Computed values

We ran MS1 on the (110) surface plane of Mo8Cr intermetallic (I4/mmm) (13.1 Å film) (remark: doubtful: it includes the strain energy of another functional's geometry) and found that its specific surface energy is 3.02 J m⁻². We ran r2SCAN on a lead-for-aluminum substitution (site 4 of 7) in WAl4 intermetallic (Cm) (1 in 24) and found that its length of lattice vector a is 5.264 Å, its b is 17.88 Å, its c-axis length is 5.249 Å, its average distance from the dopant site to its 10 nearest neighbors is 2.917 Å and its per-atom volume change ΔV/V_0 is 2.370 %. When an arsenic-for-silicon substitution (next to 2 Co and 2 Ni) in cobalt nickel silicide (Co3NiSi8) (P4/mmm) (1 in 32) is calculated with r2SCAN+SOC (remark: doubtful: it includes the strain energy of another functional's geometry), the ΔE_sub is 0.93 eV. We ran HSE06 on the (010) surface plane of tungsten titanium vanadium carbide (WTi2VC4) (C2/m) (6.0 Å film) and found that its work function φ is 4.10 eV. When V2PtNi8 intermetallic (C2/m) is calculated with WC (remark: doubtful: it includes the strain energy of another functional's geometry), the formation energy is -0.22 eV/atom. When LaRh4Sn6 intermetallic (I-42m) is calculated with PET-OMat-S (machine-learned potential), the C44 is 45.06 GPa, the Poisson's ratio (Hill) is 0.304, the longitudinal sound speed in the polycrystalline material is 4.404 km/s, the S-wave velocity of the polycrystalline material is 2.337 km/s and the θ_D from the mean sound velocity is 277.4 K. When a neutral nitrogen vacancy (site 4 of 4) in Zr8CN7 (P4/mmm) (32-atom cell, from the pure elements) is calculated with HSE06 (remark: doubtful: it includes the strain energy of another functional's geometry), the defect formation energy is 3.23 eV. When Sb substituting for In in chalcopyrite CuInSe2 (I-42d) (25% Sb) is calculated with r2SCAN, the length of lattice vector a is 5.859 Å, the c-axis length is 11.74 Å, the average distance from the dopant site to its 4 nearest neighbors is 2.782 Å and the per-atom volume change ΔV/V_0 is 2.520 %. We ran PBEsol on the (010) surface of Ca2FeReO6 (P21/c) (11.1 Å film) (remark: doubtful) and found that its IP is 4.24 eV. When Au3Ga2Al (Pmmn) is calculated with r2SCAN, the average volume per atom is 17.3 Å³/atom. When Co3PdNi2 intermetallic (P4/mmm) is calculated with PBEsol+DMFT, the maximum long-time d-shell magnetic moment in the paramagnetic phase is 1.484 μB, the maximum instantaneous local moment of a d shell is 1.827 μB and the quasiparticle mass renormalisation is 3.764. When Cu2GeS3 (Imm2) is calculated with TM (remark: doubtful: the average over energy may be far from the value at the Fermi level itself, and can even change the other way), the density of states N(E) averaged over approximately E_F ± 0.4 eV is 0.123 states/eV per atom. When Cs2K2Na4TeSe3 (Pm) is calculated with GW (G₀W₀@PBEsol), the calculated band gap is 3.13 eV. When a (010) film of PtAg3 (about 8 Å thick ({110} on the underlying cubic axes)) is calculated with BEEF-vdW (remark: doubtful), the density of states N(E) averaged over approximately E_F ± 0.2 eV is 0.254 states/eV per atom. When InAlO3 (R3c) is calculated with HSE06, the average volume per atom is 10.1 Å³/atom. We ran PET-OMat-S (machine-learned potential) on a bismuth-for-arsenic substitution (site 3 of 6) in InGa7P2As6 (Cm) (1 in 12) and found that its ΔE_sub is 1.12 eV.